Simulation summary

crystal & symmetry & system & theory & lattice constant a [Å] & lattice constant b [Å] & lattice constant c [Å] & mean distance from the doped site to its 8 nearest neighbours [Å] & change in volume per atom [%] \\
\hline
monoclinic intermetallic Ta2Mo & C2/m, no. 12 & tungsten at the molybdenum position, substituted fraction x = 1/12 & DFT-r2SCAN & 9.839 & 4.534 & 5.615 & 2.784 & 0.050 \\